At the r2SCAN level, a sheet of NbS2Cl2 in C2/m (2 layers) shows an ionization potential of 5.78 eV.